First-principles data

[RPBE//r2SCAN+rVV10] Si(111), with one H on each top Si atom, etch step (*Si)Si(OH)3 + HF(g) → *SiH + SiF(OH)3(g) (HF breaking the last Si-Si back bond; once the site has reacted with 2 H2O), 1.15 nm² cell (remark: not checked against measurements): adsorption energy before reaction (negative if bound) = -0.29 eV, reaction energy (from the separated reactants to the separated products) = -2.27 eV, reaction energy (from the separated reactants to the adsorbed products, before desorption) = -2.02 eV, desorption energy of the gaseous product = -0.25 eV
[HSE06-D3(BJ)//r2SCAN+rVV10] α-cristobalite SiO2(101) with 4.9 single silanols per nm², reaction O-H* + Si(OEt)4 → O-Si(OEt)3* + EtOH (first ligand exchange), 1.63 nm² cell (remark: not checked against measurements): adsorption energy before reaction (negative if bound) = -1.36 eV, reaction energy (from the separated reactants to the separated products) = -1.00 eV, reaction energy (from the separated reactants to the separated products, at the best site found) = -1.17 eV, reaction energy (from the separated reactants to the adsorbed products, before desorption) = -1.52 eV, desorption energy of the gaseous product = 0.51 eV